r2SCAN on HSE06 geometries predicts that a B-on-Ga substitution neighboring a Sc-on-Ga substitution in gallium nitride GaN (charge +1, spin 1/2, about Cs symmetry, nucleus: Ga with 4 N at 1.92 to 2.03 Å, 5.22 Å from the atom with the most spin, mean of 2 alike) has a quadrupole coupling eQVzz/h of ⁶⁹Ga of 20.6 MHz and a net spin on the atom (in its Voronoi cell) of 0.000 electrons. ωB97M-V//PBE0-D3(BJ) predicts that the gas-phase reaction MoCl5(NCMe) → MoCl5 + MeCN (NCMe: acetonitrile) (remark: this method missed its lab check) has a Gibbs energy of reaction at 298 K and 1 bar of 17 kJ/mol, a Gibbs energy of reaction at 500 K and 1 bar of -14 kJ/mol and a Gibbs energy of reaction at 700 K and 1 bar of -44 kJ/mol. HSE06 ΔSCF gives a Ge atom (bonded to 2 Si at 2.45 to 2.46 Å and 1 Ge at 2.54 Å; 0.0 Å from the defect's centre; 0.7 Å into the Si0.25Ge0.75 from the interface) at a Ge dangling bond (backed by two Si and one Ge) (charge -1; 0.7 Å into the Si0.25Ge0.75 from the interface) in a stack of SiO2 on relaxed Si0.25Ge0.75(001) (remark: atoms' shifts narrowly missed their lab check; one small model of the interface; the alloy is an ordered stand-in) a core-level Ge 2p binding-energy shift (relative to the same atom without the defect) of -1.42 eV. harmonic transition-state theory on rev-vdW-DF2 predicts that the reaction SiH2Cl2* → SiH2Cl* + Cl* on Si-terminated C54-TiSi2(111) precovered with 3.9 (Cp) per nm² (1.82 nm² cell) (remark: this method missed its lab check on clean surfaces' barriers; the layer has a lower arrangement that the search missed; the barrier may be too high, as the path starts above the reactants' lowest state; only an estimate, as no saddle converged; further bonds break past the saddle) has a log10 of the forward rate constant in s⁻¹ (200 °C) of -1.3, a log10 of the forward rate constant in s⁻¹ (300 °C) of 0.8, a log10 of the forward rate constant in s⁻¹ (400 °C) of 2.3 and a log10 of the reaction probability per collision from the gas (300 °C, if the layer doesn't block it) of -12.3. PBEsol predicts that P substituting for Si at the coincidence interface between O-terminated α-quartz SiO2(0001) and B20 CoSi(001) (one solute atom per 1.54 nm², matched at 8:7 surface cells, rotated by 0°, SiO2 strained by 2.9% and 1.8%) (remark: not checked against measurements; an idealized interface, with no sites tried inside the SiO2; the partner has distorted; the host has moments that may be an artifact; the interface was relaxed in a higher electronic state) has a segregation energy from a substitutional site in bulk CoSi (negative if bound) (most stable site) of -0.46 eV. binary-encounter-Bethe (BEB) theory on G0W0 levels//ωB97X-D3(BJ) gives gaseous Ti(CF3)Cl3 (name: trichloro(trifluoromethyl)titanium) (remark: not checked against measurements) a total electron-impact ionization cross section at 12 eV of 0.0189 Å², a total electron-impact ionization cross section at 15 eV of 1.37 Å², a total electron-impact ionization cross section at 20 eV of 5.10 Å², a total electron-impact ionization cross section at 30 eV of 10.8 Å², a total electron-impact ionization cross section at 50 eV of 16.0 Å² and a total electron-impact ionization cross section at 70 eV of 17.5 Å². rev-vdW-DF2 on r2SCAN+rVV10 geometries gives one N2 molecule in non-crystalline LaAlO3 (remark: not checked against measurements; a learned potential made the glass; in some cells a lower path may be missing, or the gas only turns or shifts at the saddle, or one of the path's saddles is unconfirmed, so the barrier may be too low, or what the saddle joins is unconfirmed, or the barrier is only a lower bound for its path, or counted from a lower form of the glass, or the top is approximate, as no saddle converged) a barrier to diffusion (highest point of the easiest path through the glass, relative to the lowest site, median over 5 cells) of 2.12 eV. harmonic transition-state theory on r2SCAN+rVV10//rev-vdW-DF2 gives the reaction Pt(Cp)* + O* → Pt(cyclo[CCHCHCHCH])* + OH* on Pt(111) (remark: the same calculation in rev-vdW-DF2 missed its lab check on barriers; an adsorbate's ring lies on the surface, and has nearly left its metal) a log10 of the backward rate constant in s⁻¹ (300 °C, per site at unit coverages) of 4.2. HISS predicts that a H interstitial neighboring an O interstitial in c-In2O3 (net spin 1 μB at charge +2 and 0 μB at charge +1, in a metastable form at charge +1) (remark: the pair isn't bound at some charges; such barriers missed their lab check, and real ones can be far lower) has a classical capture barrier from the configuration-coordinate curves (electron capture at charge +2) of 0.09 eV and a Marcus capture barrier (electron capture at charge +2) of 0.13 eV. r2SCAN+rVV10 on rev-vdW-DF2 geometries gives an ordered monolayer of the phosphonic acid C6H7O3P (R-PO(OH)2 → RPO3H* + H*, R = phenyl, H* on a surface anion) on uncovered (10-10) surface of hexagonal wurtzite-type ZnO (2.39 molecules per nm², 2 per cell) (remark: not checked against measurements; protons moved, so the layer isn't quite the equation's product) a reaction energy per molecule (from the uncoated surface and the gas, negative if favourable) of -3.86 eV. RPBE on rescaled r2SCAN geometries gives an isolated [100] nanowire with a diameter of 1.15 nm, made of osmium silicide OsSi (Pm-3m) (24 atoms per repeat, as Os12Si12) (remark: not checked against measurements; run without spin, though it may be magnetic) an excess energy over the bulk crystal (0 K) of 0.588 eV/atom and an excess energy per nominal surface area (0 K) of 2.09 J/m². DD-r2SCAN gives a Mg-on-Si substitution neighboring a P-on-C substitution in 4H-CSi (P6_3mc) (on the quasi-cubic site of C and the quasi-cubic site of Si, net spin 2 μB at charge +1 and 1 μB at charge 0) (remark: the spin is unsure; such values missed their lab check) a relaxation energy (charge +1, from the geometry of charge 0) of 0.38 eV, a Huang Rhys factor (charge +1, from the geometry of charge 0) of 6.2, an effective phonon energy (charge +1, along the +1/0 configuration coordinate) of 54 meV, a relaxation energy (charge 0, from the geometry of charge +1) of 0.42 eV, a Huang Rhys factor (charge 0, from the geometry of charge +1) of 6.5 and an effective phonon energy (charge 0, along the +1/0 configuration coordinate) of 58 meV. r2SCAN+rVV10//rev-vdW-DF2 predicts that the reaction CH3CH2I* → CH3CHI* + H* on Ir(111) precovered with 1.9 (MeCp) per nm² (1.61 nm² cell) (remark: not checked against measurements) has a reaction energy (each species adsorbed separately) of -0.33 eV. r2SCAN+rVV10 gives structurally rearranged NH2- and NH-functionalized amorphous Si3N4 with fluorine in place of 3.4 NH2 groups per square nanometer (1.16 nm² cell) (remark: a rebuilt layer, which a real surface needn't reach; one patch of a glass that a learned potential made; the starting surface has a lower form) a lowest unoccupied level of the slab's upper half (relative to vacuum) of -1.69 eV. LAK with a full core hole on r2SCAN geometries gives the O atom (of those within 4 Å) whose 1s level changes most at an O vacancy (charge 0) in amorphous InGaZnO4 (cooled at 270 K/ps) (remark: such values missed their lab check; a learned potential made the glass; some sites may ionize in a larger cell; some sites aren't minima in HSE06; some sites include a lasting rearrangement of the glass) a scatter (1σ) of the centroid of the O K-edge absorption (over 32 sites) of 0.24 eV, a centroid of the O K-edge absorption (over 528 to 548 eV, with 1 eV broadening, calibrated to ZnO's measured peak, mean over the 3 sites where it's bonded to 2 Ga and 1 Zn) of 538.73 eV, a centroid of the O K-edge absorption (over 528 to 548 eV, with 1 eV broadening, calibrated to ZnO's measured peak, mean over the 3 sites where it's bonded to 2 In, 1 Ga and 1 Zn) of 538.62 eV, a centroid of the O K-edge absorption (over 528 to 548 eV, with 1 eV broadening, calibrated to ZnO's measured peak, mean over the 3 sites where it's bonded to 2 In and 2 Zn) of 538.30 eV, a centroid of the O K-edge absorption (over 528 to 548 eV, with 1 eV broadening, calibrated to ZnO's measured peak, mean over the 4 sites where it's bonded to 3 In) of 538.33 eV and a centroid of the O K-edge absorption (over 528 to 548 eV, with 1 eV broadening, calibrated to ZnO's measured peak, mean over the 3 sites where it's bonded to 1 In, 1 Ga and 1 Zn) of 538.54 eV. HSE06 gives a N-on-O substitution neighboring a Cu interstitial in corundum (Al2O3) (charge +1, spin 1/2, about C1 symmetry, nucleus: Al with 5 O at 1.83 to 2.12 Å and 1 N at 1.88 Å, 2.8 Å from the atom with the most spin) a quadrupole coupling eQVzz/h of ²⁷Al of -8.57 MHz, a field-gradient asymmetry η of 0.56, a net spin on the atom (in its Voronoi cell) of 0.000 electrons, a net s spin on the atom (in its PAW sphere) of -0.001 electrons and a net p spin on the atom (in its PAW sphere) of -0.001 electrons. rev-vdW-DF2 predicts that an ordered monolayer of the thiol C8H18S (R-SH → RS* + ½ H2, R = octyl) on Ni(111) (clean surface) (4.81 molecules per nm², 1 per cell) (remark: not checked against measurements; uncertain by about 0.2 μB) has a change in the ferromagnetic slab's spin moment on coating of -0.4 μB per molecule. RPBE//rev-vdW-DF2 predicts that CH2CC* → CHCC* + H* on Al/Cu-terminated θ-CuAl2(101) (remark: the surface itself rearranges; the barrier may be far too high, as the path may not begin at the reactant's lowest pose) has an activation barrier from the adsorbed reactant of 1.35 eV. PBEsol on rescaled r2SCAN geometries predicts that an isolated [111] nanowire with a diameter of 0.65 nm, made of tantalum nitride TaN (Fm-3m) (24 atoms per repeat, as Ta12N12) (remark: partly reconstructed from the ideal cut; functionals differ widely on its moments) has a density of states at the Fermi level (broadened, with the Fermi level inside its gap) of 0.0238 states/(eV atom). B3LYP-D4/C-PCM gives the intermediate in the aqueous oxidation of the Si-Si bond of Si(SiH3)2F-SiH3 (a cluster model of silicon) by peracetic acid with HF (3 further explicit waters, etchant at 1 mol/L, its parts already together, multistep oxidation; at this point: adduct) a Si-Si distance (bond to the leaving group) of 2.357 Å, a Si-O distance (new bond) of 2.020 Å and an angle between the new bond and the bond to the leaving group of 85 degrees. PBEsol predicts that the band of the symmetric As-H stretch of AsH2 bonded to Ge (mixed with the Si-H stretch of SiH bonded to three Si; one mode per cell) at the reacting site after the step AsH3(g) → AsH2* + H* (at two bonded surface atoms (bare Ge and bare Ge)) on Si(110) slab with H atoms on the remaining surface sites (1.3 nm² cell) (remark: not checked against measurements; the product may have lower forms; rough, from few k-points) has an infrared intensity (per cell, summed over both in-plane directions) of 130 km/mol. rev-vdW-DF2 predicts that monolayer HfSe2 on a polar monolayer of α-In2Se3-type Ga2Se3 (1×1 on 1×1 cells, the polar layer strained to fit, as the polar layer's dipole switches from away from HfSe2 to toward it) (remark: not checked against measurements; rough, as the gap is nearly or fully closed; sensitive to the choice of valence shells) has a change in energy of 0.64 meV/Å². r2SCAN with half a core hole predicts that an O atom (neighbours In at 2.05 Å (which has 4 O), In at 2.14 Å (6 O), In at 2.22 Å (6 O), In at 2.51 Å (6 O)) in In-Ga-O in the amorphous phase (In:Ga at. ratio 3:1) (defect-free, quenched sample 7, 1 eV broadening, energy scale calibrated to ZnO's measured peak) (remark: not checked against measurements; a learned potential made the glass) has a peak cross-section of the O K-edge absorption (1st of 3 peaks) of 1.02 Mb, a peak cross-section of the O K-edge absorption (2nd of 3 peaks) of 1.10 Mb and a peak cross-section of the O K-edge absorption (3rd of 3 peaks) of 0.61 Mb. HSE06 gives a N-on-O substitution neighboring a Ta-on-Hf substitution in m-HfO2 (charge +1, spin 1/2, on the O site with 3 Hf at a mean 2.08 Å, about C1 symmetry, nucleus: O with 1 Ta at 1.94 Å and 2 Hf at 2.14 to 2.22 Å, 2.66 Å from the atom with the most spin) (remark: this charge is never the stable one) a principal ¹⁷O hyperfine value (smallest in size) of -4.55 MHz, a principal ¹⁷O hyperfine value (middle in size) of -5.12 MHz, a principal ¹⁷O hyperfine value (largest in size) of -35.1 MHz and a core-polarization part of the isotropic ¹⁷O hyperfine coupling of 8.44 MHz.